Task: estimate the r²SCAN result for MgO12Ru2Sr6 (C2/m).
Answer: hole effective mass along the b axis 3.0 m₀, hole band mass in a direction inclined at 3° to [100] 3.7 m₀ and hole effective mass at 3° from the c* axis 6.2 m₀

Q: What does r²SCAN give for AlLa8 (I4/mmm)?
A: The worst-axis ρ0λ is 18.9 ×10⁻¹⁶ Ω m².

Q: What does r²SCAN give for Al2Fe3Ga (Pmmm)?
A: The mean Bader charge on iron atoms is -0.92 e, the mean Bader charge on gallium atoms is -0.15 e and the mean Bader charge on aluminum atoms is 1.45 e.

Q: What does r2SCAN+rVV10 give for Nb7Se12 (C2/m) (remark: metallic, and in good metals electrons carry most of the heat)?
A: The bulk/shear modulus ratio is 1.94, the longitudinal wave speed cL is 3.89 km s⁻¹, the shear sound velocity is 2.15 km s⁻¹, the average sound velocity is 2.40 km s⁻¹, the θD is 257 K and the amorphous limit of the lattice thermal conductivity is 0.59 W/m-K.

Task: estimate the r²SCAN result for Ag2O6SbTa (Fm-3m).
Answer: electron density-of-states effective mass 0.34 m₀, Nc at 300 K 4.9e+18 per cm³, energy distance from the lowest conduction band to the next 1.80 eV, hole effective mass 2.6 m₀, DOS effective mass m*_DOS (holes) 5.2 m₀ and effective density of states for holes at T = 300 K 3e+20 per cm³

Q: What does r2SCAN+rVV10 give for C18H24Cl2N4O2 (P-1)?
A: The Cl quadrupolar coupling constant CQ (absolute value) is 1.72 MHz and the highest NQR transition frequency for Cl is 0.896 MHz.

Q: What does r2SCAN+rVV10 give for C21H16ClNO (P-1)?
A: The nearest-neighbour bond length d(H–N) is 1.03 angstrom, the nearest-neighbour bond length d(C–H) is 1.08 angstrom, the nearest-neighbour bond length d(C–O) is 1.25 angstrom, the nearest-neighbour bond length d(C–N) is 1.35 angstrom, the closest C–C contact distance is 1.38 angstrom and the nearest-neighbour bond length d(C–Cl) is 1.73 angstrom.

Q: What does r²SCAN give for Li4Yb3Ge2N6 (C2/m)?
A: The worst-axis ρ0λ is 862 ×10⁻¹⁶ Ω m².

Q: What does r2SCAN shifted to the HSE06 gap give for CrS4Y2 (Pca2_1)?
A: The n (E ∥ a, λ = 589 nm) is 3.72, the refractive index nb at 589 nm is 2.56 and the n (E ∥ c, λ = 589 nm) is 2.82.

Task: estimate the r2SCAN+rVV10 result for AsAuSr2 (Fm-3m).
Answer: dE_g/dP -18.4 meV/GPa, computed band gap volume deformation potential 0.91 eV, computed volume deformation potential of the minimum direct band gap -1.48 eV and bulk modulus −V(∂P/∂V) 49.2 GPa

Q: What does r²SCAN give for Ir2Si4Y3 (C2/m)?
A: The Fermi-level density of states g(EF) in the presence of SOC is 0.55 per eV per atom and the cohesive energy including spin-orbit coupling is 5.85 eV atom⁻¹.

Task: estimate the r²SCAN result for Y3RhB7 (Cmcm).
Answer: bulk modulus 171 GPa

Q: What does r²SCAN give for FeRh3Zn2 (P4/mmm)?
A: The ωp is 5.16 eV, the vF,rms is 6.95 ×10⁵ m/s, the ρ·λ is 12.9 ×10⁻¹⁶ Ω m², the smallest principal plasma frequency is 3.01 eV, the largest intraband plasma frequency is 5.95 eV and the resistivity × MFP along the best axis is 9.66 ×10⁻¹⁶ Ω m².

Q: What does r²SCAN give for IrO6TeTl (Imma)?
A: The convex hull distance ΔE_hull is 44 meV per atom, the cohesive energy is 4.10 eV atom⁻¹, the density ρ is 8.03 g cm⁻³ and the E_form (SOC) is -0.913 eV atom⁻¹.

Q: What does r2SCAN+rVV10 give for CeCs3Pu2S6 (C2/m)?
A: The nearest-neighbour bond length d(Pu–S) is 2.83 angstrom, the nearest-neighbour bond length d(Ce–S) is 2.87 angstrom and the nearest-neighbour bond length d(Cs–S) is 3.48 angstrom.

Task: estimate the r²SCAN result for CoGeNiTi (I-4m2).
Answer: E_f -0.45 eV atom⁻¹